Simulation summary

VCo12Ni10B6 (Fm-3m); r²SCAN; formation energy per atom: -0.12 eV/atom
ScGaTe₂Se (P-3m1); r2SCAN+rVV10; formation energy per atom: -1.03 eV/atom
Ni₁₄O₁₃F₂ (R-3m); r2SCAN+U+rVV10; formation energy per atom: -1.33 eV/atom
SrScRhS₄ (P2₁/c); r²SCAN; formation energy per atom: -1.66 eV/atom
Ni₃GeS₅ (P6₃mc); r2SCAN+rVV10; formation energy per atom: -0.40 eV/atom
Na2Cd12S15 (P1); r2SCAN+rVV10; formation energy per atom: -0.77 eV/atom
Ba₂Sr₃(BO₃)₃Cl (C222₁); r²SCAN; formation energy per atom: -3.06 eV/atom
Mg₃Rh₂H₁₂ (Pn-3); r²SCAN; formation energy per atom: -0.32 eV/atom
Co₂Sb₂O₅ (I4₁/a); r2SCAN+U+rVV10; formation energy per atom: -1.30 eV/atom
MgZn₂O₃ (Cc); r²SCAN; formation energy per atom: -2.04 eV/atom
Gd₂MgO₄ (Pbam); r²SCAN; formation energy per atom: -3.37 eV/atom
SrCa₂In₂N₄ (P2₁/m); r²SCAN; formation energy per atom: -0.68 eV/atom
Sr₂MoO₅ (P2₁2₁2₁); r²SCAN; formation energy per atom: -2.84 eV/atom
Co₂Zn₃Sb₄ (P2₁); r2SCAN+rVV10; formation energy per atom: 0.00 eV/atom
TlCaCd₄O(OH)₆F₅ (Pm); r2SCAN+rVV10; formation energy per atom: -1.76 eV/atom
PdTi2O6 (P42/mnm), no spin; r²SCAN; formation energy per atom: -2.34 eV/atom